Calculated properties

* Ag3HF2 [#164]: LAK density of states within about 0.2 eV of the Fermi energy 0.063 states/eV per atom
* ZrPtAl [P-62m]: rSCAN (remark: doubtful: it relaxed to a cell whose proportions differ from the given one's by over 8%) density of states within about 0.2 eV of the Fermi energy 0.582 states/eV per atom
* Na2LiTl2Br5 [C2/m]: PBEsol conduction-band effective mass 0.62 m_e
* LiAuSn [#194]: r2SCAN intrinsic resistivity at 300 K 21.7 uOhm cm